Calculated properties

crystal	space group	case	method	density of states within about 0.4 eV of the Fermi level [states/eV per atom]	energy relative to the unstrained cell [meV/atom]	mean in-plane stress, positive in tension [GPa]
Ta₂NbWSe₈	Pmm2, #25	biaxial ε∥ = +3%, (010) plane	r2SCAN+rVV10	0.547	25.35	5.950